DFT results

Q: What does ωB97X-V give for the transition state of the gas-phase ligand metathesis of Co(CH2CHCH2)(CO)3 with SiCl4 yielding CoCl(CO)3 and SiCl3CH2CHCH2 (step 2 of 2 on the singlet surface)?
A: The Co-C bond length (bond that breaks during the reaction) is 2.31 Å, the Co-C Mayer bond order (bond broken by the reaction) is 0.36, the Si-Cl bond length (bond that breaks during the reaction) is 3.12 Å, the Si-Cl Mayer bond order (bond broken by the reaction) is 0.09, the Co–Cl distance (bond formed in the reaction) is 2.24 Å and the Mayer bond order of the Co–Cl bond formed in the reaction is 0.92.